DFT results

| Compound | Case | Functional | Remark | Electric quadrupole interaction constant C_Q(⁶⁷Zn) [MHz] |
|---|---|---|---|---|
| low-density amorphous structure of InGaZnO₄ at 4.75 grams per cubic centimetre | Zn atom (bonded to 3 O; to 4 O without the defect; 1.77 Å from the defect) at an O vacancy holding one H (charge -1; as H on metal; the missing O was bonded to 1 In, 1 Ga and 1 Zn; nearest metals In at 1.7 Å, Zn at 1.8 Å, Ga at 2.3 Å, In at 3.7 Å and In at 4.2 Å) | HSE06 on r2SCAN geometries | such values missed their lab check; a learned potential made the glass; metals trap two of the electrons, and in HSE06 such forms are almost never as stable as charge +1 | -12.0 |